Computed values

formula	space group	case	method	remark	result
IrNi3Cu2	P-3m1	-	HSEsol	doubtful	atomic volume 12 Å3/atom
Ag5NiSn2	No. 160	-	PET-OMat-S (machine-learned potential)	-	stiffness matrix element C44 8.79 GPa; ν (Hill average) 0.440; longitudinal wave speed cL in a polycrystal 3.155 km s⁻¹; transverse wave speed cT in a polycrystalline solid 1.037 km s⁻¹; Debye temperature ΘD from the average sound velocity 133.2 K
CoAu3Cu	No. 15	-	DFT (r2SCAN)	not the ground state; doubtful	ΔHf 0.1 eV/atom
bromoform (CHBr3)	P63	at 3 GPa	SevenNet-l3i5+D3(BJ) (machine-learned potential)	-	min. optical phonon freq. at Γ (imag. as negative) 27.47 1/cm
GeZrO3	R3m	-	DFT-PBEsol	doubtful: two programs disagree under PBEsol	atomic volume 14 Å3/atom
Pd2Sn3	No. 194	-	PET-OMat-S (machine-learned potential)	-	atomic volume 22 Å3/atom
CH3N3O2Se	No. 2	pressurized to 2 GPa	DSH	-	theoretical VBM–CBM gap 6.9 eV
MgPbP2	I-42d	+0.8% uniaxial strain along [001]	GAM	-	atomic volume 27 Å3/atom
Ti2Mo5	No. 166	-	DFT (LDA)	-	N(E) within ~0.2 eV of EF 0.766 states/eV per atom
ordered K0.5Rb0.5UO3	No. 225	-	hybrid DFT (HSE06)	doubtful: the result may have an error that comes from the set-up or the analysis	absorption edge at α = 10 μm⁻¹ 6.139 eV; reflectance at 589 nm 11.22 %; refractive index n (λ = 589 nm) 2.008; imaginary refractive index (589 nm) 0.000; refractive index n (λ = 193 nm) 2.775; imaginary refractive index (193 nm) 0.442
cesium uranyl chloride (Cs2UO2Cl4)	No. 12	(010)-plane biaxial strain: +1.5%	DFT (r2SCAN)	-	total (electronic + ionic) dielectric constant 6
ordered InSn0.5Ge0.5Te2	No. 2	ordered P2/m structure	DFT-PBEsol	-	N(E) within ~0.4 eV of EF 0.407 states/eV per atom